Computed values

amorphous SiO2 with 4.1 OH per nm², reaction O-H* + Mo(C6H6)2 → O-Mo(C6H6)(C6H6·H)* at a full inhibitor layer of bis(dimethylamino)dimethylsilane (bound by SiMe2(NMe2)2 + H* → SiC4H12N* + C2H7N; 2.1 per nm²), less one molecule per cell,, 1.45 nm² cell by r2SCAN+rVV10 (remark: not checked against measurements; a spectator ligand has slipped on or left its metal; a structure isn't fully relaxed; one patch of a glass that a learned potential made; the reference layer relaxed to a lower form; the slab has a lower form) -> transition-state energy relative to the separated reactants 1.29 eV, ΔE_TS, inhibited minus uninhibited surface, each at its best site 1.28 eV